Computed values

bare Mo(110), one impact of a neutral 25 eV F atom, incident along the normal, aimed at a point 0.1 Å from the highest Mo atom, on a line that passes 0.10 Å from Mo at the top and 1.47 Å from Mo 2.1 Å below the top, slab at 0 K, depths below the host's highest atom, negative above it
functional: r²SCAN molecular dynamics
remark: one trajectory, not a mean
kinetic energy of the target slab 0.5 fs into the simulation: 0.00 eV
kinetic energy of the target slab 4.3 fs into the simulation: 0.00 eV
kinetic energy of the target slab 7.9 fs into the simulation: 0.01 eV
kinetic energy of the target slab 12.8 fs into the simulation: 2.43 eV
kinetic energy of the target slab 19.7 fs into the simulation: 13.21 eV
kinetic energy of the target slab 24.8 fs into the simulation: 11.38 eV

bare W(100) surface, one impact of a neutral 15 eV He atom, incident along the normal, on a line that passes 0.81 Å from W at the top and 1.67 Å from W 1.5 Å below the top, slab at 0 K, depths below the host's highest atom, negative above it
functional: r²SCAN molecular dynamics
remark: one trajectory, not a mean
kinetic energy of the target slab 14.1 fs into the simulation: 0.43 eV
kinetic energy of the target slab 16.8 fs into the simulation: 0.45 eV
kinetic energy of the target slab 22.5 fs into the simulation: 0.48 eV
kinetic energy of the target slab 28.5 fs into the simulation: 0.75 eV
kinetic energy of the target slab 31.1 fs into the simulation: 0.72 eV
kinetic energy of the target slab 36.1 fs into the simulation: 0.65 eV

initially clean buckled-dimer Si(100)-p(2×2) with 13.5 F atoms added per nm², one impact of a neutral 25 eV Ar atom, incident along the normal, aimed at a point 0.1 Å from the middle of the widest gap between the top atoms, on a line that passes 1.44 Å from F 0.5 Å below the top and 0.89 Å from Si 3.5 Å below the top, slab at 0 K, depths below the host's highest atom, negative above it
functional: r²SCAN molecular dynamics
remark: one trajectory, not a mean
kinetic energy of the target slab 38.7 fs into the simulation: 3.82 eV
kinetic energy of the target slab 46.1 fs into the simulation: 3.69 eV
kinetic energy of the target slab 55.5 fs into the simulation: 5.79 eV
kinetic energy of the target slab 181.6 fs into the simulation: 4.34 eV
kinetic energy of the target slab 358.5 fs into the simulation: 4.03 eV
kinetic energy of the target slab 469.5 fs into the simulation: 4.82 eV

adsorbate-free monoclinic HfO₂(1̄11), one impact of a neutral 50 eV Ne atom, incident along the normal, aimed at a point 0.1 Å from the highest Hf atom, on a line that passes 1.69 Å from O at the top and 0.10 Å from Hf 0.9 Å below the top, slab at 0 K, depths below the host's highest atom, negative above it
functional: r²SCAN molecular dynamics
remark: the pseudopotentials make the closest collision's repulsion too high; one trajectory, not a mean
kinetic energy of the target slab 19 fs into the simulation: 16.95 eV
kinetic energy of the target slab 22.8 fs into the simulation: 16.43 eV
kinetic energy of the target slab 26.5 fs into the simulation: 15.32 eV
kinetic energy of the target slab 30.2 fs into the simulation: 14.37 eV
kinetic energy of the target slab 72.2 fs into the simulation: 7.58 eV
kinetic energy of the target slab 113.2 fs into the simulation: 5.52 eV

bare Pt(111) surface, one impact of a neutral 4 eV Xe atom, incident at 45° from the normal, on a line that passes 1.71 Å from Pt at the top and 0.47 Å from Pt at the top, slab at 0 K, depths below the host's highest atom, negative above it
functional: r²SCAN molecular dynamics
remark: one trajectory, not a mean
kinetic energy of the target slab 472.2 fs into the simulation: 0.42 eV

(0001) surface of graphite, one impact of a neutral 14 eV Ar atom, incident at 60° from the normal, on a line that passes 1.38 Å from C at the top and 1.31 Å from C at the top, slab at 0 K, depths below the host's highest atom, negative above it
functional: r²SCAN molecular dynamics
remark: one trajectory, not a mean
kinetic energy of the target slab 177.8 fs into the simulation: 2.72 eV

bare Ru(0001), one impact of a neutral 5 eV H atom, incident along the normal, aimed at a point 0.1 Å from the highest Ru atom, on a line that passes 0.10 Å from Ru at the top and 1.48 Å from Ru 2.0 Å below the top, slab at 0 K, depths below the host's highest atom, negative above it
functional: r²SCAN molecular dynamics
remark: one trajectory, not a mean; leaves out the loss to the electrons, which may be larger
kinetic energy of the target slab 10.3 fs into the simulation: 0.20 eV
kinetic energy of the target slab 55.9 fs into the simulation: 0.06 eV

initially bare Cu(111), after adding 9.1 Cl per nm², one impact of a neutral 25 eV Ar atom, incident along the normal, aimed at a point 0.1 Å from the middle of the widest gap between the top atoms, on a line that passes 0.09 Å from Cu 0.5 Å below the top and 1.39 Å from Cu 2.5 Å below the top, slab at 0 K, depths below the host's highest atom, negative above it
functional: r²SCAN molecular dynamics
remark: one trajectory, not a mean
kinetic energy of the target slab 46.6 fs into the simulation: 11.67 eV
kinetic energy of the target slab 62.5 fs into the simulation: 14.35 eV
kinetic energy of the target slab 79.1 fs into the simulation: 11.27 eV
kinetic energy of the target slab 95.2 fs into the simulation: 10.34 eV
kinetic energy of the target slab 111.1 fs into the simulation: 8.79 eV
kinetic energy of the target slab 154.8 fs into the simulation: 6.97 eV

MoS₂ in the monolayer limit, one impact of a neutral 5 eV H atom, incident along the normal, aimed at a point 0.1 Å from the highest Mo atom, on a line that passes 1.77 Å from S at the top and 1.80 Å from S at the top, slab at 0 K, depths below the host's highest atom, negative above it
functional: r²SCAN molecular dynamics
remark: one trajectory, not a mean
kinetic energy of the target slab 12.3 fs into the simulation: 0.22 eV
kinetic energy of the target slab 14.5 fs into the simulation: 0.24 eV
kinetic energy of the target slab 16.6 fs into the simulation: 0.24 eV
kinetic energy of the target slab 18.7 fs into the simulation: 0.22 eV
kinetic energy of the target slab 20.8 fs into the simulation: 0.19 eV
kinetic energy of the target slab 22.9 fs into the simulation: 0.16 eV

slab of Si₀.₅Ge₀.₅(100)-(2×1) with one Cl at each end of every surface dimer, one impact of a neutral 25 eV Ar atom, incident along the normal, aimed at a point 0.1 Å from the middle of the widest gap between the top atoms, on a line that passes 1.85 Å from Ge 1.2 Å below the top and 0.23 Å from Ge 2.5 Å below the top, slab at 0 K, depths below the host's highest atom, negative above it
functional: r²SCAN molecular dynamics
remark: one trajectory, not a mean
kinetic energy of the target slab 37.1 fs into the simulation: 0.23 eV
kinetic energy of the target slab 43.3 fs into the simulation: 0.28 eV
kinetic energy of the target slab 57.2 fs into the simulation: 4.11 eV
kinetic energy of the target slab 70.1 fs into the simulation: 14.53 eV
kinetic energy of the target slab 129.8 fs into the simulation: 7.32 eV
kinetic energy of the target slab 183.8 fs into the simulation: 2.48 eV

rearranged form of amorphous SiO2 with F, one impact of a neutral 15 eV Ar atom, incident along the normal, on a line that passes 0.56 Å from F 1.4 Å below the top and 0.92 Å from Si 2.3 Å below the top, slab at 0 K, depths below the host's highest atom, negative above it
functional: r²SCAN molecular dynamics
remark: the total energy wasn't well conserved; one trajectory, not a mean; a learned potential made the glass
kinetic energy of the target slab 72.4 fs into the simulation: 4.60 eV
kinetic energy of the target slab 98.1 fs into the simulation: 6.40 eV
kinetic energy of the target slab 218.1 fs into the simulation: 4.21 eV
kinetic energy of the target slab 344.1 fs into the simulation: 5.07 eV
kinetic energy of the target slab 470.1 fs into the simulation: 3.04 eV
kinetic energy of the target slab 596.1 fs into the simulation: 2.54 eV

restructured a-Si₃N₄ with NH₂ and NH, one impact of a neutral 15 eV Ar atom, incident along the normal, aimed at a point 0.1 Å from the middle of the widest gap between the top atoms, on a line that passes 1.87 Å from H 2.1 Å below the top and 0.54 Å from N 3.1 Å below the top, slab at 0 K, depths below the host's highest atom, negative above it
functional: r²SCAN molecular dynamics
remark: the total energy wasn't well conserved; one trajectory, not a mean; a learned potential made the glass
kinetic energy of the target slab 63.9 fs into the simulation: 3.57 eV
kinetic energy of the target slab 91.5 fs into the simulation: 4.33 eV
kinetic energy of the target slab 172.5 fs into the simulation: 3.96 eV
kinetic energy of the target slab 222 fs into the simulation: 3.52 eV
kinetic energy of the target slab 272.6 fs into the simulation: 3.16 eV
kinetic energy of the target slab 337.5 fs into the simulation: 2.71 eV

bare germanium (100) with p(2×2) dimer buckling, one impact of a neutral 25 eV Ar atom, incident along the normal, on a line that passes 0.78 Å from Ge 3.0 Å below the top and 1.28 Å from Ge 4.4 Å below the top, slab at 0 K, depths below the host's highest atom, negative above it
functional: r²SCAN molecular dynamics
remark: one trajectory, not a mean
kinetic energy of the target slab 204.5 fs into the simulation: 3.47 eV